First-principles data

According to rev-vdW-DF2, monatomic molybdenum adsorbed on the Si-terminated (112) facet of tetragonal-phase MoSi₂ after adsorption of 12.1 oxygen atoms per square nanometer (surface cell area 1.24 nm²) (remark: the surface itself rearranges; the layer rearranges into a higher form than its reference, and a lower one may exist; an adsorbed atom has sunk below the surface; the layer has a lower arrangement that the search missed; may include a further rebuilding of the surface) has a nearest surface Si distance from adsorbate Mo of 2.39 angstrom and a nearest-neighbour distance from adsorbate Mo to surface Mo of 2.44 angstrom.

At the rev-vdW-DF2 level, Mo((CH3)3CN)2(CH3NCH2)(N(CH3)2) adsorbed on Si-terminated Mo5Si3(110) shows a nearest surface Si distance from adsorbate Mo of 2.49 angstrom, a nearest-neighbour distance from adsorbate Mo to surface Mo of 3.19 angstrom, a nearest surface Mo distance from adsorbate C of 2.23 angstrom, a nearest surface Mo distance from adsorbate N of 2.14 angstrom, a nearest surface Si distance from adsorbate N of 1.92 angstrom and a nearest surface Mo distance from adsorbate H of 2.02 angstrom.